* SnPtSe$_{4}$ (Imma): PET-OMat-S (machine-learned potential) frequency of the lowest Γ-point optical mode (negative values denote imaginary frequencies) 53.59 cm^-1
* GaBN$_{2}$ (R3m): DFT (r2SCAN) frequency of the lowest Γ-point optical mode (negative values denote imaginary frequencies) 268.8 cm^-1
* Cu$_{2}$HfP$_{2}$ (P$\bar{3}$m1): DFT (r2SCAN) frequency of the lowest Γ-point optical mode (negative values denote imaginary frequencies) 110.0 cm^-1
* SrCaZr$_{2}$O$_{6}$ (P4/mmm): MACE-MPA-0 (machine-learned potential) frequency of the lowest Γ-point optical mode (negative values denote imaginary frequencies) -144.2 cm^-1
* CBr$_{3}$F (Pnma), at 6 GPa: PET-OMAD-S+D3(BJ) (machine-learned potential) frequency of the lowest Γ-point optical mode (negative values denote imaginary frequencies) 42.94 cm^-1
* MgCo$_{2}$Sn (P4/mmm): DFT (LDA) frequency of the lowest Γ-point optical mode (negative values denote imaginary frequencies) 136.3 cm^-1
* Ti5Fe3 (Cmmm): DFT (PBEsol) frequency of the lowest Γ-point optical mode (negative values denote imaginary frequencies) 145.8 cm^-1
* Sr3LaSe4 (Cmmm): MACE-MPA-0 (machine-learned potential) frequency of the lowest Γ-point optical mode (negative values denote imaginary frequencies) 66.74 cm^-1
* SbAl$_{4}$PAs$_{4}$ (Imm2): MACE-MPA-0 (machine-learned potential) frequency of the lowest Γ-point optical mode (negative values denote imaginary frequencies) 18.64 cm^-1
* MgHg$_{2}$ZnS$_{4}$ (R3m): PET-OMat-S (machine-learned potential) frequency of the lowest Γ-point optical mode (negative values denote imaginary frequencies) 24.04 cm^-1
* Cd$_{2}$Zn$_{2}$SSe$_{3}$ (R3m): Stillinger-Weber (force field) frequency of the lowest Γ-point optical mode (negative values denote imaginary frequencies) 53.00 cm^-1
* Ti$_{2}$V$_{3}$Fe (R$\bar{3}$m): hybrid DFT (HSE06) frequency of the lowest Γ-point optical mode (negative values denote imaginary frequencies) 157.0 cm^-1
* MgRu$_{4}$Ga$_{3}$ (R$\bar{3}$m): PET-OMat-S (machine-learned potential) frequency of the lowest Γ-point optical mode (negative values denote imaginary frequencies) 79.12 cm^-1
* AuCuZn2 (Pmmn), -0.8% biaxial strain in the (001) plane: DFT (r2SCAN) frequency of the lowest Γ-point optical mode (negative values denote imaginary frequencies) 60.83 cm^-1
* V$_{4}$Cd$_{5}$O$_{12}$ (C2/c): MACE-MPA-0 (machine-learned potential) frequency of the lowest Γ-point optical mode (negative values denote imaginary frequencies) 60.56 cm^-1
* Au$_{3}$Sn (Fm$\bar{3}$m): PET-OMat-S (machine-learned potential) frequency of the lowest Γ-point optical mode (negative values denote imaginary frequencies) 68.06 cm^-1
* VCu3 (Pmmn): MACE-MPA-0 (machine-learned potential) frequency of the lowest Γ-point optical mode (negative values denote imaginary frequencies) 111.2 cm^-1
* ThCu$_{2}$Sb$_{2}$ (P$\bar{3}$m1): MACE-MPA-0 (machine-learned potential) frequency of the lowest Γ-point optical mode (negative values denote imaginary frequencies) 58.69 cm^-1
* Au2AlInS4 (P2221): PET-MAD-S 1.6 (machine-learned potential) frequency of the lowest Γ-point optical mode (negative values denote imaginary frequencies) -41.37 cm^-1
* CdSnO$_{3}$ (R$\bar{3}$c): SevenNet-0+D3(BJ) (machine-learned potential) frequency of the lowest Γ-point optical mode (negative values denote imaginary frequencies) -65.91 cm^-1
* WMoCo$_{3}$Al$_{3}$ (Pmm2): SevenNet-0 (machine-learned potential) frequency of the lowest Γ-point optical mode (negative values denote imaginary frequencies) -26.71 cm^-1
* Zr4Ir7Ge6 (Im-3m): PET-OMat-S (machine-learned potential) frequency of the lowest Γ-point optical mode (negative values denote imaginary frequencies) -34.08 cm^-1
* K5AuO2Se (P4/mmm): MACE-MPA-0 (machine-learned potential) frequency of the lowest Γ-point optical mode (negative values denote imaginary frequencies) 59.63 cm^-1
* Pd$_{2}$In (C2/m): DFT (PBEsol) frequency of the lowest Γ-point optical mode (negative values denote imaginary frequencies) 91.99 cm^-1
* Rb$_{2}$NiPbO$_{4}$ (P2/m): CHGNet 0.3.0 (machine-learned potential) frequency of the lowest Γ-point optical mode (negative values denote imaginary frequencies) 41.49 cm^-1
* ScZrN (P$\bar{6}$m2): PET-MAD-S 1.6 (machine-learned potential) frequency of the lowest Γ-point optical mode (negative values denote imaginary frequencies) 67.88 cm^-1
* C$_{10}$H$_{4}$F$_{3}$NO$_{2}$S (P2$_{1}$/c), at 8 GPa: HSE06+D3(BJ) frequency of the lowest Γ-point optical mode (negative values denote imaginary frequencies) 32.28 cm^-1
* Ti$_{2}$AuAg (I4/mmm): MACE-MPA-0 (machine-learned potential) frequency of the lowest Γ-point optical mode (negative values denote imaginary frequencies) 93.65 cm^-1
* BAl$_{3}$P$_{3}$As (P3m1): GFN1-xTB (tight binding) frequency of the lowest Γ-point optical mode (negative values denote imaginary frequencies) 55.84 cm^-1
* Ti$_{2}$FeIr$_{2}$PdAl$_{2}$ (P$\bar{4}$m2): PET-OMat-S (machine-learned potential) frequency of the lowest Γ-point optical mode (negative values denote imaginary frequencies) 105.2 cm^-1
* KAgH$_{3}$ (I4/mmm): PET-OMat-S (machine-learned potential) frequency of the lowest Γ-point optical mode (negative values denote imaginary frequencies) 67.34 cm^-1
* C$_{6}$H$_{14}$N$_{2}$Te$_{10}$ (P$\bar{1}$): r2SCAN+D4 frequency of the lowest Γ-point optical mode (negative values denote imaginary frequencies) 30.45 cm^-1, average electronic part of the relative permittivity 7.290, long-wavelength refractive index n$_{∞}$ averaged over polarisation directions 2.700